First-principles data

F diffusion in bulk fcc Rh by RPBE (remark: the same calculation in r2SCAN missed its lab check) → vacancy-mediated migration barrier of substitutional F on Rh sites, as an F–vacancy pair 1.81 eV, interstitial F hop barrier 0.80 eV